{"formula": "Al0.75Sc0.25N (wurtzite), Y content 16.7% of cation sites", "case": "film orientation (0001), biaxial strain 0%, one Al28Sc12Y8N48 SQS, switching path: uniform, via layered hexagonal", "xc": "DFT (LDA)", "spontaneous polarisation along c, taken as half the switched charge [μC/cm²]": 97.6}